Simulation summary

Crystal  Symmetry  Case  Theory  Remark  Result
beta-N4Si3  -  vacancy–C complex (V_N–C_N), charge -1, spin 1/2, on the N site with 3 Si at a mean 1.73 Å and the N site with 3 Si at a mean 1.74 Å, about Cs symmetry, nucleus: N with 3 Si at 1.72 to 1.75 Å, 1.75 Å from the atom with the most spin, mean of 2 alike  r²SCAN on HSE06 geometries  -  ¹⁴N NQCC -2.37 MHz; integrated spin magnetization in the atom's Voronoi volume 0.036 electrons
an adlayer of CH3 on Sc/Si-terminated ScSi(010) (axes c < a < b)  -  1.16 nm² cell  rev-vdW-DF2  not checked against measurements  ΔE_ads per adsorbate (mean, 0.9 nm^-2, negative = exothermic) -2.32 eV; ΔE_ads per adsorbate (mean, 3.4 nm^-2, negative = exothermic) -2.35 eV; ΔE_ads per adsorbate (mean, 5.2 nm^-2, negative = exothermic) -2.17 eV; ΔE_ads per adsorbate (mean, 6.9 nm^-2, negative = exothermic) -2.07 eV; ΔE_ads per adsorbate (mean, 8.6 nm^-2, negative = exothermic) -1.87 eV; ΔE_ads per adsorbate (mean, 13.8 nm^-2, negative = exothermic) -1.21 eV
aqueous conversion of [Ce(NH3)(OH)(H2O)7]³⁺ (capped square antiprismatic, singlet) to [Ce(NH3)(OH)(H2O)5]³⁺ (capped trigonal prismatic, singlet)  -  liquid water as the balancing species  PBE0-D3(BJ)/SMD//B3LYP-D4 with no outer waters  not checked against measurements  change in standard Gibbs free energy at 25 °C -11.2 kJ mol⁻¹
non-crystalline In–Ga–Zn oxide with [In]:[Ga]:[Zn] = 1:2:1  -  O atom (bonded to 1 In, 1 Ga and 1 Zn; to 1 In, 2 Ga and 1 Zn without the defect; 2.27 Å from the defect) at an O vacancy (charge +2; the missing O was bonded to 1 Ga and 3 Zn; nearest metals Zn at 2.2 Å, Zn at 2.4 Å, Ga at 2.7 Å, Zn at 2.9 Å and In at 3.5 Å)  LAK on r²SCAN geometries  such values missed their lab check; a learned potential made the glass  NQCC C_Q for ¹⁷O 4.41 MHz
Al2O3 (amorphous)  -  reaction Al-O + H2 → Al-H + H-O of one molecule with one Al-O bond, product state at one 1.72 Å bond chosen for a low-energy transition state, attacked Al bonded to 4 O, leaving O bonded to 3 Al at 127° and 148° to that bond  r²SCAN+rVV10  a learned potential made the glass; other bonds change too; the attacked bond doesn't fully break  Bader charge on the attacked Al atom 2.48 e; Bader charge of the leaving oxygen -1.49 e; q_Bader(attacking H of the molecule) -0.77 e; Bader charge of the transferred hydrogen 0.63 e
bulk polar (Pca21) Hf0.5Zr0.5O2  -  ordered alloy, at +2% biaxial strain in its (111) plane  r²SCAN+rVV10  not checked against measurements  calculated band-gap energy 4.55 eV
o-HfO2  Pca2_1  substitutional vanadium on the Hf site  r2SCAN  -  Q_Bader(V), q = +1 2.37 e; Q_Bader(V), q = 0 2.19 e; Q_Bader(V), q = -1 1.96 e; Q_Bader(V), q = -2 1.56 e
a Si dangling bond (backed by two N and one O) near the interface of Si4O5N2 on Si(001)  -  1.9 Å into the amorphous Si4O5N2 from interface 1, total charge 0, reaction: Si• + H2O → Si-OH + H  HSE06  one path at one site in one model; an end point may not be fully relaxed; the path dips below its start; not checked against measurements  EFS − EIS -0.05 eV
reaction Co(iPr-dad)2* → Co(iPr-dad)* + iPr-dad* on Al/Co-terminated CoAl(110)  -  iPr-dad: 1,4-diisopropyl-1,4-diazabutadiene  optB88-vdW//rev-vdW-DF2  this method puts whole depositions too far uphill  reaction energy with each species adsorbed separately -2.17 eV
gaseous SiH2(NiPr2)  -  name: (diisopropylamido)dihydridosilicon  ωB97M-V//ωB97X-D3(BJ)  -  contribution of silicon 3p atomic orbitals to the molecular orbital that loses an electron on vertical ionization 50 %; contribution of nitrogen 2p atomic orbitals to the molecular orbital that loses an electron on vertical ionization 22 %; contribution of silicon 3s atomic orbitals to the molecular orbital that loses an electron on vertical ionization 11 %; contribution of hydrogen 1s atomic orbitals to the molecular orbital that loses an electron on vertical ionization 9 %; contribution of carbon 2p atomic orbitals to the molecular orbital that loses an electron on vertical ionization 4 %; √⟨r²⟩ of the orbital emptied upon vertical ionization 1.9 angstrom
F at an interstitial site in amorphous In-Zn oxide (In:Zn = 1:2 at. ratio)  -  fluoride bridging three Zn atoms when the charge is -1, Zn–F bonds 1.97 Å, 2.05 Å and 2.40 Å long, EF at the conduction band bottom, F chemical potential taken from ½F2  HSE06 (relaxed in HSE06)  a learned potential made the glass; not checked against measurements; one site in one model  defect formation energy, q = -1 -2.84 eV
wurtzite AlN  P6_3mc  interstitial B atom, q = +3, without phonon-carrier scattering, orientational average  r²SCAN + T-matrix and Boltzmann transport  this method missed its lab check on dopants that give free carriers; the defect's scattering is probably a little low  defect concentration for a 10% reduction in lattice thermal conductivity at 300 K 3.7e+18 cm⁻³; defect concentration for a 50% reduction in lattice thermal conductivity at 300 K 5.3e+19 cm⁻³
gas-phase reaction TaCl4(OMe) → TaCl4 + OMe  -  -  a collision-limit estimate on r²SCAN-D4//PBE0-D3(BJ)  not checked against measurements  log10(k∞,max/s⁻¹) at 200 °C -23.0; log10(k∞,max/s⁻¹) at 300 °C -15.7; log10(k∞,max/s⁻¹) at 400 °C -10.6
vacant O site in amorphous Ga2O3  -  site-averaged value  r2SCAN  a learned potential made the glass; not checked against measurements  Ea,min (single vacancy hop, q = +2) 0.57 eV
Sn_Se in free-standing monolayer InSe  -  -  dielectric-dependent range-separated hybrid r²SCAN  such values missed their lab check  (-/2-) double acceptor level above the valence band 2.94 eV; (-/2-) double acceptor level below the conduction band 0.24 eV; ε(-1/-2) vs. vacuum -4.01 eV
gaseous SnH(OMe)⁺  -  doublet, cation of: hydrido(methoxo)tin  ωB97X-D3(BJ)  -  Sn(center)–H(ligand) distance 1.744 angstrom; interatomic distance d(Sn-O) 1.893 angstrom; θ(H–Sn–O) 107 degrees
clean cubic TaN(100) in a distorted geometry  -  Xe atom (bonded to Ta of the surface) of reacted XeF2 (split into Xe (on Ta) and 2 × F (on Ta)), at a coverage of 0.65/nm²  RPBE ΔSCF on r²SCAN+rVV10 geometries  its lab check passed, but had no case like this; the thin slab distorts; the surface is metastable, as it has a lower form; the slab is probably too thin, so it may be 0.4 eV off; other products may be lower  Xe 3d5/2 XPS peak position on a Fermi-referenced binding-energy scale calibrated with one measured line 671.37 eV
substitutional Al_N in a TiN(111)/o-Hf0.5Zr0.5O2/TiN(111) stack  -  electrode termination layer at interface 1, number of Ti neighbours = 6, sheet density 6.3×10¹³/cm²  LAK  one site in one model; the defect moves or rebonds away from this site; includes another atom's leaving its site  charge state of the Al atom by Bader charge partitioning 0.36 e
the aqueous oxidation of the Si-As bond of SiH2(OH)-AsH2 (a cluster model of arsenic-doped silicon) by peracetic acid  -  3 further explicit waters, etchant at 1 mol/L, multistep oxidation  ωB97M-V/C-PCM//B3LYP-D4  this method missed its lab check  free energy of the pre-reaction complex with respect to the isolated reactants at 25 °C 22.8 kJ mol⁻¹; Gibbs energy of the first transition state relative to the separated reactants (As-O forms and O-O breaks, 25 °C) 98.3 kJ/mol; Gibbs energy of the first intermediate relative to the separated reactants (with the bond whole after the oxidant has split, 25 °C) -210.2 kJ/mol; G_rel(TS2) at 25 °C (Si–O bond making, isolated reactants = 0) -190.4 kJ mol⁻¹; Gibbs energy of the second intermediate relative to the separated reactants (adduct after the oxidant has split, 25 °C) -229.9 kJ/mol; ΔG‡ for Si-As bond cleavage via TS3 measured from the separated reactants at 25 °C -215.9 kJ mol⁻¹
RuO4 adsorbed on bare RuAl(110)  -  coverage 1.00 per nm², intact  r²SCAN+rVV10  partly dissociated, with a bond stretched by over 18%; at best metastable, as a reacted form is lower in r2SCAN+rVV10  shortest adsorbate Ru–surface Ru bond length 2.62 angstrom; shortest Ru_ads–Al_surf bond distance 2.34 angstrom; shortest O_ads–Ru_surf bond distance 2.08 angstrom; shortest O_ads–Al_surf bond distance 2.01 angstrom; largest change in Ru–O bond distance upon adsorption 0.370 angstrom
lone copper (Cu) atom on free-standing pristine monolayer h-BN, lattice stretched 6% in both in-plane directions  -  -  HSE06+rVV10 on r²SCAN+rVV10 geometries  the same calculation in r2SCAN+rVV10 missed its lab check  binding energy at the most stable site, relative to the free atom (positive = bound) 0.35 eV; saddle-point energy for permeation relative to the free atom 3.63 eV
non-crystalline TiO2 with 4.1 surface OH groups per square nanometer  -  HfCl4 adsorbed on a full inhibitor layer of aniline (bound by aniline + OH* → C6H6N* + H2O; 2.7 per nm²), supercell area 1.46 nm², p_gas = 10 Pa  transition-state theory on HSE06-D3(BJ)//r²SCAN+rVV10  not checked against measurements; one patch of a glass that a learned potential made; with estimated vibrations  log10 θ_mol,eq (fractional, non-reactive) at 250 °C 0.0
an O vacancy near the interface of amorphous SiO2 on amorphous InGaZnO4  -  0.3 Å into the amorphous SiO2 from interface 1, at a site bonded to 1 In + 1 Si + 1 Zn  HSE06  one site in one model; a nearby site is lower; a lower state of another sort isn't counted; not converged with the cell's size; this method missed its lab check  effective correlation energy U (negative for negative-U behavior), charge state +1 -0.60 eV
(110)-cut slab of B1-MgO (Fm-3m) with 10 cationic layers and vacuum on both sides  -  double-sided adsorption, 3 H2O per side per (2×2) cell of 50 Å²  r²SCAN+rVV10  not checked against measurements; sensitive to the arrangement of H  absolute value of the vacuum-level discontinuity across the film 0.14 eV; ionisation energy minus that of the adsorbate-free film (taken from the bulk valence band edge, mean of both sides) -0.06 eV